| crystal | symmetry | case | functional | remark | result |
|---|---|---|---|---|---|
| rock salt scandium monosulphide | - | neutral vacant Sc site (VSc), under scandium-rich conditions | DFT-r2SCAN | - | unrelaxed E_form 1.14 eV; change in total magnetic moment 0.0 Bohr magnetons |
| Ca3InP3 | Pnma, No. 62 | neutral vacant In site (VIn), under indium-rich conditions | DFT-r2SCAN | - | unrelaxed E_form 4.02 eV |
| Pr3CBr5 | P-1, No. 2 | neutral vacant C site (VC), under carbon-rich conditions | r2SCAN+rVV10 | - | unrelaxed E_form 2.95 eV; change in total magnetization ΔM (4f moments not counted) 2 Bohr magnetons |
| SmCo2In | Pmma, No. 51 | neutral vacant In site (VIn), under indium-rich conditions | DFT-r2SCAN | - | unrelaxed E_form 1.85 eV; change in total magnetization ΔM (4f moments not counted) 0.5 Bohr magnetons |
| Y3Ni13B2 | P6/mmm, No. 191 | neutral vacant B site (VB), under boron-rich conditions | DFT-r2SCAN | - | unrelaxed E_form 1.65 eV; change in total magnetic moment 0.0 Bohr magnetons |
| Gd2Mo4O15 | P-1, No. 2 | neutral vacant Mo site (VMo), 2i, frac. coords. 0.48 0.07 0.13, μ_Mo at the Mo-rich limit | DFT-r2SCAN | - | unrelaxed E_form 17.82 eV; change in total magnetic moment 0.0 Bohr magnetons |
| Cu2O | Pn-3m | neutral O vacancy, O-rich | DFT-r2SCAN | - | unrelaxed E_form 4.07 eV; change in total magnetic moment 0.0 Bohr magnetons |
| dicalcium stannate (Ca2SnO4) | Pbam, No. 55 | neutral vacant O site (VO), Wyckoff site 4h, x = 0.14, y = 0.81, z = 0.5, oxygen-rich growth | DFT-r2SCAN | - | unrelaxed E_form 5.62 eV; change in total magnetic moment 0.0 Bohr magnetons |
| YAlC | Cmcm | neutral Y vacancy, Y-rich | r2SCAN+rVV10 | - | unrelaxed E_form 5.74 eV |
| fluorite-type nickel disilicide | - | neutral vacant Si site (VSi), under silicon-rich conditions | DFT-r2SCAN | - | unrelaxed E_form 0.65 eV; change in total magnetic moment 0.0 Bohr magnetons |
| Sr3In2P4 | Pnnm | neutral Sr vacancy, site 4g at 0.29 0.2 0, Sr-rich | r2SCAN+rVV10 | - | unrelaxed E_form 5.31 eV; change in total magnetic moment 0.0 Bohr magnetons |
| Ti3AlC | Pm-3m, No. 221 | neutral vacant C site (VC), under carbon-rich conditions | DFT-r2SCAN | - | unrelaxed E_form 2.58 eV; change in total magnetic moment 0.0 Bohr magnetons |
| Sb2AsS2 | C2/m, No. 12 | neutral vacant Sb site (VSb), 4i, frac. coords. 0.05 0 0.33, μ_Sb at the Sb-rich limit | r2SCAN+rVV10 | ends as S on Sb's site beside a vacancy of S | unrelaxed E_form 2.64 eV |
| AgCuF3 | P-1 | neutral Cu vacancy, site 1e at 0.5 0.5 0, Cu-rich | DFT-r2SCAN | - | unrelaxed E_form 4.89 eV; change in total magnetic moment 1 Bohr magnetons |
| V4Al23 | P6_3/mmc, No. 194 | neutral vacant Al site (Va(Al)), 12k site at (0.21, 0.42, 0.53), Al-rich conditions | DFT-r2SCAN | - | unrelaxed E_form 0.89 eV; change in total magnetic moment 0.0 Bohr magnetons |
| full-Heusler Co2ZrSn | - | neutral vacant Co site (VCo), under cobalt-rich conditions | DFT-r2SCAN | - | unrelaxed E_form 0.80 eV; change in total magnetic moment -2.2 Bohr magnetons |
| FeB-type YNi | Pnma | neutral Ni vacancy, Ni-rich | DFT-r2SCAN | - | unrelaxed E_form 1.20 eV; change in total magnetic moment 0.0 Bohr magnetons |
| ZnIn2SnP4 | I-42m, No. 121 | neutral vacant In site (VIn), under indium-rich conditions | DFT-r2SCAN | ends as P on In's site beside a vacancy of P | unrelaxed E_form 4.62 eV; change in total magnetic moment 0.9 Bohr magnetons |
| molybdenum hemicarbide (Mo2C) | P-31m, No. 162 | neutral vacant Mo site (VMo), under molybdenum-rich conditions | DFT-r2SCAN | - | unrelaxed E_form 2.71 eV; change in total magnetic moment 0.0 Bohr magnetons |
| Ti6C5 | C2/m, No. 12 | neutral vacant Ti site (VTi), 8j, frac. coords. 0.24 0.18 0.25, μ_Ti at the Ti-rich limit | DFT-r2SCAN | - | unrelaxed E_form 7.46 eV; change in total magnetic moment 0.0 Bohr magnetons |
| MgHg2Cd2Se5 | I-4m2, No. 119 | neutral vacant Se site (VSe), Se-rich chemical potential, lattice site 2c, frac. coords. [0, 0.5, 0.25] | r2SCAN+rVV10 | - | unrelaxed E_form 2.43 eV; change in total magnetic moment 0.0 Bohr magnetons |
| orthorhombic lanthanum dititanate | Cmc2_1, No. 36 | neutral vacant Ti site (VTi), under Ti-rich growth conditions, 4a site at x = 0, y = 0.34, z = 0.46 | DFT-r2SCAN | - | unrelaxed E_form 17.04 eV; change in total magnetic moment 2 Bohr magnetons |
| ScMnAl | Imma | neutral Sc vacancy, Sc-rich | DFT-r2SCAN | - | unrelaxed E_form 3.17 eV; change in total magnetic moment 0.0 Bohr magnetons |
| Pu4Fe3Al16 | P4/mmm, No. 123 | neutral vacant Al site (VAl), 4j, frac. coords. 0.28 0.28 0, μ_Al at the Al-rich limit | DFT-r2SCAN | ends as Fe on Al's site beside a vacancy of Fe | unrelaxed E_form 2.46 eV; change in total magnetic moment 1.6 Bohr magnetons |